DFT results

Task: estimate the r2SCAN+rVV10 result for Ti2Mo3Ge3 (space group Fmm2).
Answer: transport spin polarization (negative if minority spins dominate) 0.0 %, Fermi velocity vF 2.18 10⁵ m/s, lowest intraband plasma frequency over all polarization directions 1.91 eV, ρ0λ 25.2 10⁻¹⁶ Ω m², best-axis resistivity scaling figure of merit ρ0 × λ 19.2 10⁻¹⁶ Ω m² and ρ0λ along the worst transport axis 30.5 10⁻¹⁶ Ω m²

Q: What does DFT (r2SCAN) give for LiBaGe2 (space group Pnma)?
A: The transport spin polarization (negative if minority spins dominate) is 0.0 %, the lowest intraband plasma frequency over all polarization directions is 1.23 eV, the plasma frequency maximized over polarization directions is 3.41 eV, the ρ0λ is 32.5 10⁻¹⁶ Ω m², the best-axis resistivity scaling figure of merit ρ0 × λ is 15.3 10⁻¹⁶ Ω m² and the ρ0λ along the worst transport axis is 104.0 10⁻¹⁶ Ω m².